{"formula": "tetragonal CCaIrRh2", "sg": "P4/mmm, #123", "xc": "r2SCAN", "imaginary part of the dielectric constant due to interband transitions at 3 eV": 12, "imaginary part of the dielectric constant due to interband transitions at 5 eV": 6.0}
{"formula": "SrPd", "sg": "P63/mmc", "xc": "r2SCAN", "imaginary part of the dielectric constant due to interband transitions at 0.5 eV": 54, "imaginary part of the dielectric constant due to interband transitions at 0.75 eV": 24, "imaginary part of the dielectric constant due to interband transitions at 1 eV": 11, "imaginary part of the dielectric constant due to interband transitions at 1.25 eV": 7.8, "imaginary part of the dielectric constant due to interband transitions at 1.5 eV": 7.9, "imaginary part of the dielectric constant due to interband transitions at 2 eV": 5.9}
{"formula": "cubic AuBaGe", "sg": "P213, #198", "xc": "r2SCAN", "imaginary part of the dielectric constant due to interband transitions at 0.5 eV": 51, "imaginary part of the dielectric constant due to interband transitions at 0.75 eV": 47, "imaginary part of the dielectric constant due to interband transitions at 1 eV": 11, "imaginary part of the dielectric constant due to interband transitions at 1.25 eV": 13, "imaginary part of the dielectric constant due to interband transitions at 1.5 eV": 18, "imaginary part of the dielectric constant due to interband transitions at 2 eV": 14}
{"formula": "orthorhombic Pt2Si3Y2", "sg": "Cmcm, #63", "xc": "r2SCAN", "imaginary part of the dielectric constant due to interband transitions at 3 eV": 15, "imaginary part of the dielectric constant due to interband transitions at 5 eV": 9.9}
{"formula": "orthorhombic AgAl5Y6", "sg": "Cmmm, #65", "xc": "r2SCAN", "imaginary part of the dielectric constant due to interband transitions at 3 eV": 15, "imaginary part of the dielectric constant due to interband transitions at 5 eV": 4.4}
{"formula": "orthorhombic AlNi5", "sg": "Cmmm, #65", "xc": "r2SCAN", "imaginary part of the dielectric constant due to interband transitions at 0.5 eV": 82, "imaginary part of the dielectric constant due to interband transitions at 0.75 eV": 62, "imaginary part of the dielectric constant due to interband transitions at 1 eV": 52, "imaginary part of the dielectric constant due to interband transitions at 1.25 eV": 40, "imaginary part of the dielectric constant due to interband transitions at 1.5 eV": 31, "imaginary part of the dielectric constant due to interband transitions at 2 eV": 22}
{"formula": "MoPd9Zn2", "sg": "P4/mmm", "xc": "r2SCAN", "imaginary part of the dielectric constant due to interband transitions at 3 eV": 17, "imaginary part of the dielectric constant due to interband transitions at 5 eV": 5.7}
{"formula": "YZn11Si", "sg": "C2/m", "xc": "r2SCAN", "imaginary part of the dielectric constant due to interband transitions at 0.5 eV": 75, "imaginary part of the dielectric constant due to interband transitions at 0.75 eV": 53, "imaginary part of the dielectric constant due to interband transitions at 1 eV": 49, "imaginary part of the dielectric constant due to interband transitions at 1.25 eV": 49, "imaginary part of the dielectric constant due to interband transitions at 1.5 eV": 49, "imaginary part of the dielectric constant due to interband transitions at 2 eV": 41}
{"formula": "monoclinic Ge2SbSc6Se3", "sg": "C2/m, #12", "xc": "r2SCAN", "imaginary part of the dielectric constant due to interband transitions at 3 eV": 10, "imaginary part of the dielectric constant due to interband transitions at 5 eV": 8.1}
{"formula": "Er2Mo3Si4", "sg": "P21/c", "xc": "r2SCAN", "imaginary part of the dielectric constant due to interband transitions at 3 eV": 16, "imaginary part of the dielectric constant due to interband transitions at 5 eV": 10}
{"formula": "monoclinic Ba2RhSn2", "sg": "C2/m, #12", "xc": "r2SCAN", "imaginary part of the dielectric constant due to interband transitions at 0.5 eV": 32, "imaginary part of the dielectric constant due to interband transitions at 0.75 eV": 24, "imaginary part of the dielectric constant due to interband transitions at 1 eV": 23, "imaginary part of the dielectric constant due to interband transitions at 1.25 eV": 18, "imaginary part of the dielectric constant due to interband transitions at 1.5 eV": 16, "imaginary part of the dielectric constant due to interband transitions at 2 eV": 12}
{"formula": "hexagonal AlPd2Sr", "sg": "P63/mmc, #194", "xc": "r2SCAN", "imaginary part of the dielectric constant due to interband transitions at 3 eV": 6.7, "imaginary part of the dielectric constant due to interband transitions at 5 eV": 4.0}
{"formula": "rhombohedral BaNiRhZn", "sg": "R3m, #160", "xc": "r2SCAN", "imaginary part of the dielectric constant due to interband transitions at 0.5 eV": 37, "imaginary part of the dielectric constant due to interband transitions at 0.75 eV": 20, "imaginary part of the dielectric constant due to interband transitions at 1 eV": 20, "imaginary part of the dielectric constant due to interband transitions at 1.25 eV": 17, "imaginary part of the dielectric constant due to interband transitions at 1.5 eV": 17, "imaginary part of the dielectric constant due to interband transitions at 2 eV": 15}
{"formula": "hexagonal C3SiV4", "sg": "P63/mmc, #194", "xc": "r2SCAN", "imaginary part of the dielectric constant due to interband transitions at 3 eV": 16, "imaginary part of the dielectric constant due to interband transitions at 5 eV": 13}
{"formula": "monoclinic PTe5Zr4", "sg": "C2/m, #12", "xc": "r2SCAN+rVV10", "imaginary part of the dielectric constant due to interband transitions at 0.5 eV": 15, "imaginary part of the dielectric constant due to interband transitions at 0.75 eV": 11, "imaginary part of the dielectric constant due to interband transitions at 1 eV": 13, "imaginary part of the dielectric constant due to interband transitions at 1.25 eV": 11, "imaginary part of the dielectric constant due to interband transitions at 1.5 eV": 18, "imaginary part of the dielectric constant due to interband transitions at 2 eV": 17}
{"formula": "orthorhombic Au7BaPt5", "sg": "Imm2, #44", "xc": "r2SCAN", "imaginary part of the dielectric constant due to interband transitions at 3 eV": 11, "imaginary part of the dielectric constant due to interband transitions at 5 eV": 6.0}